First-principles data

According to PBEsol on HSE06 geometries, a vanadium substitutional on Si in 4H-SiC (4H polytype, charge 0, spin 1/2, on the quasi-cubic site of Si, about Cs symmetry, nucleus: Si with 4 C at 1.87 to 1.90 Å, 3.13 Å from the atom with the most spin, mean of 4 alike) (remark: a mean over unlike nuclei or directions; not a gapped ground state in this method) has a spin-up minus spin-down electron count in the atom's Voronoi cell of 0.008 electrons.

At the HSE06 level, F on O's site next to Si on Hf's site in monoclinic HfO2 [P21/c] (charge 0, spin 1/2, on the O site with 3 Hf at a mean 2.08 Å, about C1 symmetry, nucleus: Si with 3 O at 1.68 to 1.72 Å, part of the defect and with the most spin) shows a spin-up minus spin-down electron count in the atom's Voronoi cell of 0.598 electrons, a site-projected net spin of s character (PAW sphere) of 0.201 electrons, a site-projected net spin of p character (PAW sphere) of 0.166 electrons and an atomic d spin population ρd (PAW sphere) of 0.007 electrons.